{"compound": "Cu8Sn", "space_group": "I4/mmm", "system": "neutral Cu vacancy (next to 10 Cu and 2 Sn), 27-atom cell", "method": "r2SCAN", "N(E) within ~0.4 eV of EF [states/eV per atom]": 0.297}
{"compound": "rhombohedral Be17Zr2", "space_group": "R-3m, no. 166", "system": "Ti_Zr, 1 out of 4", "method": "r2SCAN", "N(E) within ~0.4 eV of EF [states/eV per atom]": 0.162}
{"compound": "monoclinic PbSn5Se5S", "space_group": "Cm, no. 8", "method": "PBEsol", "remark": "doubtful: the cell and its end members may not have kept one structure", "mixing energy relative to PbSn5Se6 and PbSn5S6 in the C2/m structure [meV atom⁻¹]": 2.550}
{"compound": "CaIn2Te2S2", "space_group": "C2", "method": "HSE06", "average volume per atom [Å^3/atom]": 32}
{"compound": "CaAg4P2", "space_group": "P42/mnm", "system": "(001) surface, 6.1 Å film", "method": "v2-sregTM", "electron work function [eV]": 4.6}
{"compound": "TcCl3", "space_group": "C2/m", "system": "neutral Cl interstitial, 32-atom cell", "method": "HSE06", "remark": "doubtful: a missing or small moment may come from starting with too little spin, or none", "N(E) within ~0.4 eV of EF [states/eV per atom]": 0.172}
{"compound": "L12 trinickel aluminide", "system": "Re_Ni, 1 out of 24", "method": "HSE06", "N(E) within ~0.4 eV of EF [states/eV per atom]": 0.253, "spin polarization ratio near the Fermi energy [%]": -7.39, "total magnetic moment per cell [μB]": 11.14, "largest atomic spin magnetic moment [μB]": 0.892}
{"compound": "trigonal In8Te3Se4S", "space_group": "P3m1, no. 156", "system": "neutral v_In (site 3 of 8), 48 atoms/cell", "method": "LDA", "remark": "doubtful", "total magnetic moment per cell [μB]": 0.403, "largest atomic spin magnetic moment [μB]": 0.049}
{"compound": "monoclinic KRbCd2Ir2Cl12", "space_group": "C2, no. 5", "method": "PBEsol", "calculated band gap [eV]": 2.2}
{"compound": "monoclinic Mn2Ta2O7", "space_group": "C2/m, no. 12", "system": "Hf_Ta, 1 out of 6", "method": "HSE06", "remark": "not the ground state", "calculated widest band gap in the vicinity of the Fermi level [eV]": 2.647, "calculated HOMO-LUMO energy gap ΔEHL [eV]": 0.428, "total magnetic moment per cell [μB]": 29, "largest atomic spin magnetic moment [μB]": 4.397}
{"compound": "ZrHgS2", "space_group": "R-3m", "system": "neutral Hg-on-Zr antisite, 28-atom cell", "method": "PBEsol", "mean outward relaxation of the nearest neighbours around the defect [Å]": 0.192, "displacement d_max of the most displaced host atom [Å]": 3.321}
{"compound": "orthorhombic MoPt3", "space_group": "Pmmm, no. 47", "system": "Ni_Pt (next to 4 Mo and 8 Pt), 16.7% Ni-doped", "method": "PBEsol", "N(E) within ~0.4 eV of EF [states/eV per atom]": 0.840}
{"compound": "CsLiCdTe2", "space_group": "I-4m2", "method": "mBEEF", "remark": "doubtful: it includes the strain energy of another functional's geometry", "heat of formation [eV/atom]": -1.0}
{"compound": "orthorhombic Co5NiB2", "space_group": "Pmn21, no. 31", "system": "P_B (site 2 of 2), 1 out of 8", "method": "PBEsol+DMFT", "maximum dynamically screened moment of a d shell in the paramagnetic state [μB]": 0.549, "maximum equal-time d-shell moment [μB]": 1.520}
{"compound": "CaO2", "space_group": "Pna21", "system": "(010) surface, 7.2 Å film", "method": "TM", "remark": "doubtful: the run may have ended in a false, metastable or unconverged electronic or spin state", "electron affinity [eV]": 2.7}
{"compound": "monoclinic Si7C5", "space_group": "Pm, no. 6", "system": "neutral v_Si (site 7 of 7), 24-atom cell, C-rich growth conditions", "method": "PBEsol", "formation enthalpy [eV]": 1.8}
{"compound": "tetragonal Co2ZrSi2", "space_group": "I4/mmm, no. 139", "system": "Mn_Si, 1 out of 10", "method": "PBEsol", "N(E) within ~0.4 eV of EF [states/eV per atom]": 0.644, "spin polarization ratio near the Fermi energy [%]": 1.31, "total magnetic moment per cell [μB]": 1.52, "largest atomic spin magnetic moment [μB]": 1.398}
{"compound": "rhombohedral Li4OsH6", "space_group": "R-3c, no. 167", "system": "Ir_Os, 1 out of 4", "method": "optB88-vdW", "remark": "doubtful: it includes the strain energy of another functional's geometry", "energy of substitution [eV]": 0.4}
{"compound": "rhombohedral MgB2GeO6", "space_group": "R-3, no. 148", "system": "neutral v_O, relative to the pure elements, supercell of 40 atoms", "method": "SevenNet-l3i5 (machine-learned potential)", "formation enthalpy [eV]": 5.9}
{"compound": "Ba4SbBr5", "space_group": "C2/m", "system": "(110) surface, 9.5 Å film", "method": "PBEsol", "IP [eV]": 4.0}
{"compound": "orthorhombic FePd6Au5(010) slab", "space_group": "Cmmm, no. 65", "system": "d_slab = 11.9 Å", "method": "PBEsol", "N(E) within ~0.2 eV of EF [states/eV per atom]": 0.623, "spin polarization ratio near the Fermi energy [%]": -20.76, "largest atomic spin magnetic moment [μB]": 3.404}
{"compound": "orthorhombic UFe2CSi", "space_group": "Cmcm, no. 63", "method": "r2SCAN", "remark": "doubtful", "N(E) within ~0.4 eV of EF [states/eV per atom]": 0.879, "spin polarization ratio near the Fermi energy [%]": 36.61, "largest atomic spin magnetic moment [μB]": 1.665}
{"compound": "cubic Hf4Ir3RhAs4", "space_group": "P-43m, no. 215", "method": "PBEsol", "incompressibility [GPa]": 175}
{"compound": "trigonal Al4P2AsSb(11-20) slab", "space_group": "P3m1, no. 156", "system": "d_slab = 6.0 Å", "method": "PBEsol+D3(BJ)", "IP [eV]": 5.2}